Computed values

When Cs2BaPb2Te4 in C2/m is calculated with MACE-MPA-0+D3(BJ) (machine-learned potential), the Hill shear modulus is 7.60 GPa, the Young's modulus E in the Hill approximation is 19.33 GPa, the Voigt-Reuss-Hill Poisson ratio ν_VRH is 0.272, the v_L (polycrystal) is 2.076 km s⁻¹, the speed of sound (shear waves, polycrystal) is 1.162 km s⁻¹ and the Debye temperature from elastic constants is 109.5 K.

When AgKH3 in I4/mmm is calculated with PET-OMat-S (machine-learned potential), the Hill shear modulus is 12.96 GPa, the Young's modulus E in the Hill approximation is 30.53 GPa, the single-crystal elastic constant C11 is 37.14 GPa, the single-crystal elastic constant C12 is 1.79 GPa, the single-crystal elastic constant C13 is 8.49 GPa and the single-crystal elastic constant C33 is 30.54 GPa.

We ran PBEsol on Zn2YbP2 in P-3m1 (remark: doubtful) and found that its Hill shear modulus is 47.27 GPa, its single-crystal elastic constant C11 is 155.5 GPa, its Voigt-Reuss-Hill Poisson ratio ν_VRH is 0.254, its v_L (polycrystal) is 4.584 km s⁻¹, its speed of sound (shear waves, polycrystal) is 2.634 km s⁻¹ and its Debye temperature from elastic constants is 333.4 K.

We ran rVV10 on C2H6P10S2 in P-1 and found that its Hill shear modulus is 14.08 GPa, its Young's modulus E in the Hill approximation is 36.33 GPa, its Voigt-Reuss-Hill Poisson ratio ν_VRH is 0.290 and its DOS near E_F (about ±0.4 eV) is 0.110 states/eV per atom.

We ran PET-OMat-S (machine-learned potential) on Fe2HfYCGe2 in Cm and found that its Hill shear modulus is 71.01 GPa, its Young's modulus E in the Hill approximation is 182.2 GPa, its Voigt-Reuss-Hill Poisson ratio ν_VRH is 0.283, its v_L (polycrystal) is 5.268 km s⁻¹, its speed of sound (shear waves, polycrystal) is 2.898 km s⁻¹ and its Debye temperature from elastic constants is 389.5 K.

When Ni2Pd9Se in P4/mmm is calculated with MACE-MPA-0 (machine-learned potential), the Hill shear modulus is 41.10 GPa, the Young's modulus E in the Hill approximation is 112.6 GPa, the single-crystal elastic constant C11 is 181.6 GPa, the single-crystal elastic constant C12 is 130.3 GPa, the single-crystal elastic constant C13 is 125.9 GPa and the single-crystal elastic constant C33 is 171.3 GPa.

We ran PET-OMat-S (machine-learned potential) on ordered Rb0.5Na2.5As in Immm and found that its Hill shear modulus is 7.14 GPa, its Young's modulus E in the Hill approximation is 18.23 GPa, its Voigt-Reuss-Hill Poisson ratio ν_VRH is 0.276, its v_L (polycrystal) is 3.226 km s⁻¹, its speed of sound (shear waves, polycrystal) is 1.795 km s⁻¹ and its Debye temperature from elastic constants is 185.9 K.

We ran SevenNet-0 (machine-learned potential) on Al2FePd6 in Fmmm (remark: doubtful: it relaxed to a cell whose proportions differ from the given one's by over 8%) and found that its Hill shear modulus is 33.54 GPa, its Young's modulus E in the Hill approximation is 93.44 GPa, its Voigt-Reuss-Hill Poisson ratio ν_VRH is 0.393, its v_L (polycrystal) is 4.484 km s⁻¹, its speed of sound (shear waves, polycrystal) is 1.884 km s⁻¹ and its Debye temperature from elastic constants is 259.5 K.